First-principles data

When a neutral P atom interacting with a neutral Hg atom in vacuum (lowest state found, referenced to the free atoms) is calculated with scalar-relativistic ωB97M-V (remark: not checked against measurements), the interaction potential at an internuclear distance of 0.6 Å is 966.5 eV, the interaction potential at an internuclear distance of 0.7 Å is 579.7 eV, the interaction potential at an internuclear distance of 0.8 Å is 356.4 eV, the interaction potential at an internuclear distance of 0.9 Å is 220.4 eV, the interaction potential at an internuclear distance of 1 Å is 137.6 eV and the interaction potential at an internuclear distance of 1.1 Å is 87.36 eV.

We ran scalar-relativistic Hartree-Fock on a neutral He atom interacting with a neutral Pb atom in vacuum (lowest state found, referenced to the free atoms) (remark: not checked against measurements; lacks spin-orbit coupling, which matters here) and found that its interaction potential at an internuclear distance of 2 Å is 0.668 eV, its interaction potential at an internuclear distance of 2.2 Å is 0.330 eV, its interaction potential at an internuclear distance of 2.4 Å is 0.162 eV and its interaction potential at an internuclear distance of 2.6 Å is 0.078 eV.

When an isolated pair of neutral S and I atoms (lowest electronic state found, relative to the separate atoms) is calculated with scalar-relativistic Hartree-Fock (remark: not checked against measurements), the interaction potential at an internuclear distance of 0.25 Å is 8885.9 eV, the interaction potential at an internuclear distance of 0.3 Å is 5935.4 eV, the interaction potential at an internuclear distance of 0.35 Å is 4041.9 eV, the interaction potential at an internuclear distance of 0.4 Å is 2840.6 eV, the interaction potential at an internuclear distance of 0.45 Å is 2067.6 eV and the interaction potential at an internuclear distance of 0.5 Å is 1552.8 eV.

When a neutral In atom interacting with a neutral Pb atom in vacuum (lowest state found, referenced to the free atoms) is calculated with scalar-relativistic ωB97M-V (remark: not checked against measurements; lacks spin-orbit coupling, which matters here), the interaction potential at an internuclear distance of 1.2 Å is 146.2 eV, the interaction potential at an internuclear distance of 1.3 Å is 94.72 eV, the interaction potential at an internuclear distance of 1.4 Å is 61.54 eV, the interaction potential at an internuclear distance of 1.5 Å is 40.13 eV, the interaction potential at an internuclear distance of 1.6 Å is 26.17 eV and the interaction potential at an internuclear distance of 1.8 Å is 10.86 eV.

We ran scalar-relativistic LDA on an isolated pair of neutral As and I atoms (lowest electronic state found, relative to the separate atoms) (remark: not checked against measurements) and found that its interaction potential at an internuclear distance of 0.7 Å is 848.3 eV, its interaction potential at an internuclear distance of 0.8 Å is 515.1 eV, its interaction potential at an internuclear distance of 0.9 Å is 316.2 eV, its interaction potential at an internuclear distance of 1 Å is 199.9 eV, its interaction potential at an internuclear distance of 1.1 Å is 130.3 eV and its interaction potential at an internuclear distance of 1.2 Å is 86.57 eV.

When an isolated pair of neutral Cr and Os atoms (lowest electronic state found, relative to the separate atoms) is calculated with scalar-relativistic r2SCAN (remark: not checked against measurements; lacks spin-orbit coupling, which matters here), the interaction potential at an internuclear distance of 1.6 Å is 1.357 eV, the interaction potential at an internuclear distance of 1.8 Å is -1.413 eV and the interaction potential at an internuclear distance of 2 Å is -2.091 eV.

When a neutral Na atom interacting with a neutral Ba atom in vacuum (lowest state found, referenced to the free atoms) is calculated with scalar-relativistic ωB97M-V (remark: not checked against measurements), the interaction potential at an internuclear distance of 1.1 Å is 75.59 eV, the interaction potential at an internuclear distance of 1.2 Å is 54.14 eV, the interaction potential at an internuclear distance of 1.3 Å is 39.57 eV, the interaction potential at an internuclear distance of 1.4 Å is 29.17 eV, the interaction potential at an internuclear distance of 1.5 Å is 21.56 eV and the interaction potential at an internuclear distance of 1.6 Å is 15.86 eV.

We ran scalar-relativistic ωB97M-V on a neutral Ta atom interacting with a neutral Os atom in vacuum (lowest state found, referenced to the free atoms) (remark: not checked against measurements; lacks spin-orbit coupling, which matters here) and found that its interaction potential at an internuclear distance of 1.1 Å is 159.9 eV, its interaction potential at an internuclear distance of 1.2 Å is 94.37 eV, its interaction potential at an internuclear distance of 1.3 Å is 54.41 eV, its interaction potential at an internuclear distance of 1.4 Å is 29.95 eV, its interaction potential at an internuclear distance of 1.5 Å is 15.06 eV and its interaction potential at an internuclear distance of 1.6 Å is 6.164 eV.

We ran scalar-relativistic LDA on an isolated pair of neutral Mg and Cd atoms (lowest electronic state found, relative to the separate atoms) (remark: not checked against measurements) and found that its interaction potential at an internuclear distance of 0.2 Å is 10374.1 eV, its interaction potential at an internuclear distance of 0.25 Å is 6369.2 eV, its interaction potential at an internuclear distance of 0.3 Å is 4195.5 eV, its interaction potential at an internuclear distance of 0.35 Å is 2925.8 eV, its interaction potential at an internuclear distance of 0.4 Å is 2091.0 eV and its interaction potential at an internuclear distance of 0.45 Å is 1505.4 eV.

When a neutral H atom interacting with a neutral Ta atom in vacuum (lowest state found, referenced to the free atoms) is calculated with scalar-relativistic r2SCAN (remark: not checked against measurements; lacks spin-orbit coupling, which matters here), the interaction potential at an internuclear distance of 1 Å is 8.262 eV, the interaction potential at an internuclear distance of 1.1 Å is 4.063 eV, the interaction potential at an internuclear distance of 1.2 Å is 1.301 eV, the interaction potential at an internuclear distance of 1.3 Å is -0.504 eV and the interaction potential at an internuclear distance of 1.4 Å is -1.654 eV.

We ran scalar-relativistic ωB97M-V on a neutral Ne atom interacting with a neutral Ti atom in vacuum (lowest state found, referenced to the free atoms) (remark: not checked against measurements) and found that its interaction potential at an internuclear distance of 0.4 Å is 985.0 eV, its interaction potential at an internuclear distance of 0.45 Å is 714.5 eV, its interaction potential at an internuclear distance of 0.5 Å is 516.6 eV, its interaction potential at an internuclear distance of 0.6 Å is 282.0 eV, its interaction potential at an internuclear distance of 0.7 Å is 165.7 eV and its interaction potential at an internuclear distance of 0.8 Å is 104.3 eV.

We ran scalar-relativistic LDA on an isolated pair of neutral S atoms (lowest electronic state found, relative to the separate atoms) (remark: not checked against measurements) and found that its interaction potential at an internuclear distance of 0.15 Å is 9241.6 eV, its interaction potential at an internuclear distance of 0.2 Å is 5326.5 eV, its interaction potential at an internuclear distance of 0.25 Å is 3344.8 eV, its interaction potential at an internuclear distance of 0.3 Å is 2267.6 eV, its interaction potential at an internuclear distance of 0.35 Å is 1647.1 eV and its interaction potential at an internuclear distance of 0.4 Å is 1196.1 eV.